Simulation summary

1. bare Ta(110), ordered monolayer of the carboxylic acid C12H24O3 (R-COOH → RCOO* + ½ H2, R = 11-hydroxyundecyl), 4.35 molecules per nm², 1 per cell: r2SCAN+rVV10 on rev-vdW-DF2 geometries (remark: not checked against measurements; a carboxylate has bent over, and binds through its carbon too) reaction energy per molecule (from the uncoated surface and the gas, negative if favourable) -4.64 eV
2. unpassivated (10-10) face of wurtzite ZnO, ordered monolayer of the thiol C11H24OS (R-SH → RS* + H*, R = 11-hydroxyundecyl, H* on a surface anion), molecular coverage 2.98 nm⁻², 1 per periodic cell: BEEF-vdW on rev-vdW-DF2 geometries (remark: not checked against measurements) reaction energy per molecule (from the uncoated surface and the gas, negative if favourable) -2.43 eV
3. clean nickel (111) surface, ordered monolayer of the alkyne C8H6 (R-C≡CH → RCC* + ½ H2, R = phenyl), molecular coverage 3.85 nm⁻², 2 per periodic cell: rev-vdW-DF2 (remark: not checked against measurements) reaction energy per molecule (from the uncoated surface and the gas, negative if favourable) -2.22 eV, reaction energy per area (from the uncoated surface and the gas, negative if favourable) -8.5 eV/nm², work function of the uncoated surface 5.37 eV
4. bare m-HfO$_2$(001) surface, ordered monolayer of the carboxylic acid C7HF5O2 (R-COOH → RCOO* + H*, R = pentafluorophenyl, H* on a surface anion), molecular coverage 2.53 nm⁻², 2 per periodic cell: BEEF-vdW on rev-vdW-DF2 geometries (remark: not checked against measurements; the surface may rebuild to a lower form; includes a rearrangement of the surface) reaction energy per molecule (from the uncoated surface and the gas, negative if favourable) -2.46 eV
5. clean platinum (111) surface, ordered monolayer of the thiol C2H6S (R-SH → RS* + ½ H2, R = ethyl), molecular coverage 4.28 nm⁻², 2 per periodic cell: r2SCAN+rVV10 on rev-vdW-DF2 geometries (remark: not checked against measurements) reaction energy per molecule (from the uncoated surface and the gas, negative if favourable) -1.78 eV, work function of the uncoated surface 5.84 eV
6. bare Co(0001), ordered monolayer of the amine C10H6F17N (R-NH2 → RNH2*, R = 1H,1H,2H,2H-perfluorodecyl), 2.72 molecules per nm², 1 per cell: optB88-vdW on rev-vdW-DF2 geometries (remark: not checked against measurements) reaction energy per molecule (from the uncoated surface and the gas, negative if favourable) -2.07 eV
7. bare tetragonal SrTiO3(001), SrO-ended, ordered monolayer of the thiol C8H18S (R-SH → RS* + H*, R = octyl, H* on a surface anion), molecular coverage 3.3 nm⁻², 1 per periodic cell: rev-vdW-DF2 (remark: not checked against measurements) reaction energy per molecule (from the uncoated surface and the gas, negative if favourable) -1.88 eV, reaction energy per area (from the uncoated surface and the gas, negative if favourable) -6.2 eV/nm²
8. clean aluminum (111) surface, ordered monolayer of C6H6O (R-OH → RO* + ½ H2, R = phenyl), molecular coverage 3.63 nm⁻², 1 per periodic cell: rev-vdW-DF2 (remark: not checked against measurements; a thicker slab binds a little more weakly) reaction energy per molecule (from the uncoated surface and the gas, negative if favourable) -1.36 eV, reaction energy per area (from the uncoated surface and the gas, negative if favourable) -4.9 eV/nm²
9. clean copper (110) surface, ordered monolayer of the thiol C6H6S (R-SH → RS* + ½ H2, R = phenyl), molecular coverage 3.19 nm⁻², 2 per periodic cell: optB88-vdW on rev-vdW-DF2 geometries (remark: not checked against measurements; without the metal adatoms that real thiolates bind; a thicker slab binds a little more weakly; a ring has leant over, and binds through its carbons) reaction energy per molecule (from the uncoated surface and the gas, negative if favourable) -2.00 eV
10. bare (110) surface of RuAl, ordered monolayer of the thiol C4H10S (R-SH → RS* + ½ H2, R = butyl), molecular coverage 3.19 nm⁻², 2 per periodic cell: rev-vdW-DF2 (remark: not checked against measurements; r2SCAN+rVV10's magnetism here may be an artefact) reaction energy per molecule (from the uncoated surface and the gas, negative if favourable) -2.44 eV, reaction energy per area (from the uncoated surface and the gas, negative if favourable) -7.8 eV/nm², work function of the uncoated surface 4.94 eV
11. bare (10-10) surface of AlN, ordered monolayer of the sulfonic acid C12H26O3S (R-SO3H → RSO3* + H*, R = dodecyl, H* on a surface anion), molecular coverage 3.24 nm⁻², 1 per periodic cell: BEEF-vdW on rev-vdW-DF2 geometries (remark: not checked against measurements) reaction energy per molecule (from the uncoated surface and the gas, negative if favourable) -5.51 eV
12. uncovered (110) surface of TiO$_2$ with the rutile structure, ordered monolayer of the phosphonic acid C11H23O3P (R-PO(OH)2 → RPO3H* + H*, R = undec-10-enyl, H* on a surface anion), molecular coverage 3.49 nm⁻², 2 per periodic cell: r2SCAN+rVV10 on rev-vdW-DF2 geometries (remark: not checked against measurements; sensitive to the slab's thickness; protons moved, so the layer isn't quite the equation's product) reaction energy per molecule (from the uncoated surface and the gas, negative if favourable) -3.41 eV
13. 4H-SiC(0001), with one OH on each top Si atom, ordered monolayer of the silanetriol C11H26O4Si (O-H* + R-Si(OH)3 → O-Si(OH)2R* + H2O, R = 11-hydroxyundecyl), molecular coverage 4.88 nm⁻², 2 per periodic cell: rev-vdW-DF2 (remark: not checked against measurements; on the hexagonally stacked one of this polytype's two terraces; the silanes aren't cross-linked) reaction energy per molecule (from the uncoated surface and the gas, negative if favourable) -0.75 eV, reaction energy per area (from the uncoated surface and the gas, negative if favourable) -3.7 eV/nm²
14. bare (100) surface of TiN, ordered monolayer of the phosphonic acid C12H24F3O3P (R-PO(OH)2 → RPO3H* + ½ H2, R = 12,12,12-trifluorododecyl), molecular coverage 3.74 nm⁻², 1 per periodic cell: BEEF-vdW on rev-vdW-DF2 geometries (remark: not checked against measurements) reaction energy per molecule (from the uncoated surface and the gas, negative if favourable) -3.30 eV, work function of the uncoated surface 3.15 eV
15. clean gold (111) surface, ordered monolayer of the carboxylic acid C3H6O2 (R-COOH → RCOO* + ½ H2, R = ethyl), molecular coverage 5.49 nm⁻², 2 per periodic cell: r2SCAN+rVV10 on rev-vdW-DF2 geometries (remark: not checked against measurements; without the herringbone reconstruction) reaction energy per molecule (from the uncoated surface and the gas, negative if favourable) -0.02 eV, work function of the uncoated surface 5.28 eV
16. bare Mo(110), ordered monolayer of the thiol C7H8S (R-SH → RS* + ½ H2, R = benzyl), 3.58 molecules per nm², 1 per cell: BEEF-vdW on rev-vdW-DF2 geometries (remark: not checked against measurements) reaction energy per molecule (from the uncoated surface and the gas, negative if favourable) -2.50 eV, work function of the uncoated surface 4.79 eV
17. hydrogen-terminated germanium (100) 2×1 surface with one hydrogen atom on every dimer atom, ordered monolayer of the alkene C9H10 (Ge-H* + R-CH=CH2 → Ge-CH2CH2R*, R = benzyl), molecular coverage 3.13 nm⁻², 2 per periodic cell: rev-vdW-DF2 (remark: not checked against measurements) reaction energy per molecule (from the uncoated surface and the gas, negative if favourable) -1.71 eV, reaction energy per area (from the uncoated surface and the gas, negative if favourable) -5.3 eV/nm²
18. bare (110) surface of NiAl, ordered monolayer of the phosphonic acid C8H19O3P (R-PO(OH)2 → RPO3H* + ½ H2, R = octyl), molecular coverage 3.46 nm⁻², 2 per periodic cell: r2SCAN+rVV10 on rev-vdW-DF2 geometries (remark: not checked against measurements) reaction energy per molecule (from the uncoated surface and the gas, negative if favourable) -2.87 eV, work function of the uncoated surface 4.87 eV
19. clean ruthenium (10-10) surface, ordered monolayer of the amine C12H27N (R-NH2 → RNH2*, R = dodecyl), molecular coverage 3.49 nm⁻², 2 per periodic cell: r2SCAN+rVV10 on rev-vdW-DF2 geometries (remark: not checked against measurements) reaction energy per molecule (from the uncoated surface and the gas, negative if favourable) -2.40 eV, work function of the uncoated surface 4.83 eV
20. clean rhenium (0001) surface, ordered monolayer of the thiol C18H38S (R-SH → RS* + ½ H2, R = octadecyl), molecular coverage 3.81 nm⁻², 1 per periodic cell: rev-vdW-DF2 (remark: not checked against measurements) reaction energy per molecule (from the uncoated surface and the gas, negative if favourable) -3.55 eV, reaction energy per area (from the uncoated surface and the gas, negative if favourable) -13.5 eV/nm², work function of the uncoated surface 5.33 eV
21. clean palladium (111) surface, ordered monolayer of the amine C10H6F17N (R-NH2 → RNH2*, R = 1H,1H,2H,2H-perfluorodecyl), molecular coverage 2.54 nm⁻², 1 per periodic cell: r2SCAN+rVV10 on rev-vdW-DF2 geometries (remark: not checked against measurements; r2SCAN+rVV10's magnetism here may be an artefact) reaction energy per molecule (from the uncoated surface and the gas, negative if favourable) -2.14 eV, work function of the uncoated surface 5.34 eV
22. bare Nb(110), ordered monolayer of the carboxylic acid C5H10O2 (R-COOH → RCOO* + ½ H2, R = butyl), 4.34 molecules per nm², 1 per cell: optB88-vdW on rev-vdW-DF2 geometries (remark: not checked against measurements; a carboxylate has bent over, and binds through its carbon too) reaction energy per molecule (from the uncoated surface and the gas, negative if favourable) -3.57 eV
23. uncovered (110) surface of GeO$_2$ with the rutile structure, ordered monolayer of the carboxylic acid C7H6O2 (R-COOH → RCOO* + H*, R = phenyl, H* on a surface anion), molecular coverage 3.74 nm⁻², 2 per periodic cell: BEEF-vdW on rev-vdW-DF2 geometries (remark: not checked against measurements; sensitive to the slab's thickness) reaction energy per molecule (from the uncoated surface and the gas, negative if favourable) -1.63 eV
24. bare Ga$_2$O$_3$(010) in its β phase, ordered monolayer of the carboxylic acid C7H6O2 (R-COOH → RCOO* + H*, R = phenyl, H* on a surface anion), molecular coverage 2.91 nm⁻², 2 per periodic cell: optB88-vdW on rev-vdW-DF2 geometries (remark: not checked against measurements; the uncoated surface has a lower, rebuilt form) reaction energy per molecule (from the uncoated surface and the gas, negative if favourable) -3.04 eV
25. bare (100) surface of MgO, ordered monolayer of the carboxylic acid C9H18O2 (R-COOH → RCOO* + H*, R = octyl, H* on a surface anion), molecular coverage 3.79 nm⁻², 1 per periodic cell: optB88-vdW on rev-vdW-DF2 geometries (remark: not checked against measurements) reaction energy per molecule (from the uncoated surface and the gas, negative if favourable) -2.36 eV
26. uncoated θ-TaN(0001) whose outermost layer is Ta, ordered monolayer of the carboxylic acid C9H18O2 (R-COOH → RCOO* + ½ H2, R = octyl), molecular coverage 3.84 nm⁻², 2 per periodic cell: optB88-vdW on rev-vdW-DF2 geometries (remark: not checked against measurements; the uncoated surface has a lower, rebuilt form; a carboxylate has bent over, and binds through its carbon too) reaction energy per molecule (from the uncoated surface and the gas, negative if favourable) -4.10 eV
27. bare W(110), ordered monolayer of the phosphonic acid C11H23O3P (R-PO(OH)2 → RPO3H* + ½ H2, R = undec-10-enyl), 4.72 molecules per nm², 1 per cell: BEEF-vdW on rev-vdW-DF2 geometries (remark: not checked against measurements) reaction energy per molecule (from the uncoated surface and the gas, negative if favourable) -2.99 eV, work function of the uncoated surface 5.07 eV
28. bare (10-10) surface of GaN, ordered monolayer of the carboxylic acid C11H5F17O2 (R-COOH → RCOO* + H*, R = 1H,1H,2H,2H-perfluorodecyl, H* on a surface anion), molecular coverage 2.03 nm⁻², 1 per periodic cell: rev-vdW-DF2 (remark: not checked against measurements) reaction energy per molecule (from the uncoated surface and the gas, negative if favourable) -4.07 eV, reaction energy per area (from the uncoated surface and the gas, negative if favourable) -8.2 eV/nm²
29. H-capped Si(111) (every first-layer Si bearing a single H), ordered monolayer of the alkene C9H10 (Si-H* + R-CH=CH2 → Si-CH2CH2R*, R = benzyl), molecular coverage 5.21 nm⁻², 2 per periodic cell: optB88-vdW on rev-vdW-DF2 geometries (remark: not checked against measurements) reaction energy per molecule (from the uncoated surface and the gas, negative if favourable) -1.57 eV
30. bare Mo$_2$N(001) in its β phase, ordered monolayer of the carboxylic acid C5H10O2 (R-COOH → RCOO* + ½ H2, R = butyl), molecular coverage 3.69 nm⁻², 2 per periodic cell: BEEF-vdW on rev-vdW-DF2 geometries (remark: not checked against measurements; r2SCAN+rVV10's magnetism here may be an artefact; the uncoated surface has a lower, rebuilt form) reaction energy per molecule (from the uncoated surface and the gas, negative if favourable) -2.32 eV
31. bare (110) surface of RuO$_2$, ordered monolayer of C6H6O (R-OH → RO* + H*, R = phenyl, H* on a surface anion), molecular coverage 5.1 nm⁻², 2 per periodic cell: optB88-vdW on rev-vdW-DF2 geometries (remark: not checked against measurements; r2SCAN+rVV10's magnetism here may be an artefact; without spin, though the layer may be magnetic) reaction energy per molecule (from the uncoated surface and the gas, negative if favourable) -1.95 eV
32. bare Ir(111), ordered monolayer of the phosphonic acid C18H39O3P (R-PO(OH)2 → RPO3* + H2, R = octadecyl), 3.93 molecules per nm², 1 per cell: r2SCAN+rVV10 on rev-vdW-DF2 geometries (remark: not checked against measurements; a thicker slab probably binds a little more strongly) reaction energy per molecule (from the uncoated surface and the gas, negative if favourable) -2.57 eV